ordered Zr₁.₅Ti₀.₅N₂O in Amm2 | DFT (LDA) | formation energy per atom -2.41 eV atom⁻¹